wurtzite AlN [P63mc], chlorine replacing nitrogen (ClN), charge +1, spin 1/2, about Cs symmetry, nucleus: N with 4 Al at 1.85 to 1.90 Å, 3.21 Å from the atom with the most spin by DD-PBE0 on HSE06 geometries → ¹⁴N Fermi contact hyperfine constant 30.8 MHz, ¹⁴N dipolar HFCC A_dip (A∥ = A_iso + 2A_dip) 2.33 MHz, ¹⁴N nuclear quadrupole coupling constant -0.25 MHz, Voronoi spin population of the atom 0.062 electrons
sinoite (Si2N2O), silicon vacancy defect (VSi), charge -3, spin 1/2, about C1 symmetry, nucleus: N with 2 Si at 1.63 to 1.64 Å, 2.77 Å from the atom with the most spin by HSE06 hybrid DFT → ¹⁴N Fermi contact hyperfine constant 33.1 MHz, ¹⁴N dipolar HFCC A_dip (A∥ = A_iso + 2A_dip) 8.88 MHz, ¹⁴N nuclear quadrupole coupling constant -1.27 MHz, quadrupole asymmetry parameter 0.65, Voronoi spin population of the atom 0.179 electrons, s-orbital spin population in the atom's PAW sphere 0.013 electrons
wurtzite GaN [P63mc], Fe on Ga's site next to a vacancy of N, charge +3, spin 5/2, about C3v symmetry, nucleus: N with 1 Fe at 1.90 Å and 3 Ga at 1.94 to 2.00 Å, 1.9 Å from the atom with the most spin, mean of 3 alike by r²SCAN on HSE06 geometries (remark: in a test radical the isotropic part was over 25% off the all-electron value) → ¹⁴N Fermi contact hyperfine constant 5.09 MHz, ¹⁴N dipolar HFCC A_dip (A∥ = A_iso + 2A_dip) 0.72 MHz
beta-Si3N4 [P63/m], gold at an interstitial site (Au_i), charge 0, spin 1/2, about C3h symmetry, nucleus: N with 3 Si at 1.75 to 1.77 Å, 2.54 Å from the atom with the most spin, mean of 3 alike by DD-PBE0 on HSE06 geometries → ¹⁴N Fermi contact hyperfine constant 11.8 MHz, ¹⁴N dipolar HFCC A_dip (A∥ = A_iso + 2A_dip) 4.49 MHz, ¹⁴N nuclear quadrupole coupling constant -1.83 MHz, Voronoi spin population of the atom 0.084 electrons
h-BN [P63/mmc], interstitial H next to interstitial H, at the measured lattice, charge -1, spin 1/2, about C2h symmetry, nucleus: N with 3 B at 1.43 to 1.50 Å, 2.14 Å from the atom with the most spin, mean of 2 alike by DD-PBE0 on HSE06 geometries (remark: this charge is never the stable one) → ¹⁴N Fermi contact hyperfine constant -0.73 MHz, ¹⁴N dipolar HFCC A_dip (A∥ = A_iso + 2A_dip) 0.86 MHz, ¹⁴N nuclear quadrupole coupling constant -0.54 MHz, Voronoi spin population of the atom 0.010 electrons